compound; space group; functional; result
CuLi4O6Te; C2; r2SCAN; theoretical band gap 1.35 eV
SrCaAg2Zn2; P-3m1; r2SCAN; "field gradient Vzz (Zn) 6.00 ×10²¹ V/m²; field gradient's asymmetry (Zn) 0.00; quadrupole coupling size (Zn) 17.7 MHz; highest NQR line (Zn) 5.31 MHz"